Calculated properties

HISS run on ZnTe (P6_422), (11-20) surface plane, 7.1 Å slab finished: CBM depth below vacuum = 3.9 eV [experiment: ZnTe (F-43m): electron affinity = 3.5 eV (300 K)]
v2-sregTM run on MgBa3O (Pm-3m), V_{O}⁰, periodic cell with 40 atoms finished: mean density of states in a window of roughly ±0.4 eV centred on EF = 1.056 states/eV per atom
DFT (PBEsol) run on W2Nb5 (I4/mmm) finished: single-crystal elastic constant C33 = 313.9 GPa, single-crystal elastic constant C44 = 41.53 GPa, ν (Hill average) = 0.374, polycrystalline longitudinal sound velocity = 5.016 km/s, aggregate shear-wave velocity VS = 2.249 km/s, θD^el = 294.5 K
DFT (PBEsol) run on BiPdCa (F-43m), (1 1 0) surface plane, 11.8 Å slab finished: mean density of states in a window of roughly ±0.2 eV centred on EF = 0.606 states/eV per atom
r2SCAN meta-GGA run on Na3Sr2CaSb2Bi (Amm2), V_{Na}⁰ (site 2 of 2), periodic cell with 36 atoms (remark: doubtful) finished: M_tot per cell = 0.223 μB, highest spin magnetic moment among all atomic sites = 0.085 μB
r2SCAN meta-GGA run on AlGa5AsSb5 (Pm), Sn_{Ga} (site 5 of 5), 1-in-20 replacement finished: a-axis length = 7.469 angstrom, lattice constant b = 4.315 angstrom, lattice parameter c = 10.54 angstrom, mean dopant-site bond length (CN = 4) = 2.785 angstrom, per-atom volume change ΔV/V0 = 1.510 %
optB88-vdW run on cubic diamond (C), (1 1 1) surface plane, d_slab = 4.1 Å, hydrogen termination finished: CBM depth below vacuum = 1.5 eV
r2SCAN+SOC run on Al2CuRh3 (P4/mmm) finished: mean density of states in a window of roughly ±0.4 eV centred on EF = 0.544 states/eV per atom
HSE06 hybrid DFT run on MoNb2TaC2 (P3m1), B_{C} (next to 6 Nb), 1-in-8 replacement finished: mean density of states in a window of roughly ±0.4 eV centred on EF = 0.259 states/eV per atom
BEEF-vdW run on CsYbI3 (Pnma), (001) surface, 8.3 Å film (remark: doubtful: it includes the strain energy of another functional's geometry) finished: surface formation energy = 0.2 J m-2
GAM run on Al3In2P2As3 (C2), P_{i}⁰, periodic cell with 30 atoms finished: theoretical electronic gap between occupied and empty levels = 0.217 eV
SCAN+rVV10 run on La3NTeSe (P2_1/m) (remark: doubtful: it includes the strain energy of another functional's geometry) finished: heat of formation = -1.8 eV atom⁻¹
DFT (PBEsol) run on Al2PdPt8 (C2/m) finished: frequency of the lowest Γ-point optical mode (negative values denote imaginary frequencies) = 71.89 1/cm
HSE06+D3(BJ) run on Bi5SbS2Te7 (Cm), sheet, 1 layer (remark: doubtful: it includes the strain energy of another functional's geometry) finished: heat of formation = -0.1 eV atom⁻¹
r2SCAN meta-GGA run on TiCdTeO6 (P312), (11-20) surface plane, 5.2 Å slab finished: surface formation energy = 1.2 J m-2
vdW-DF3-opt1 run on SnAg4La5 (P4/mmm), (1 0 1) surface plane, 14.6 Å slab finished: work function = 3.5 eV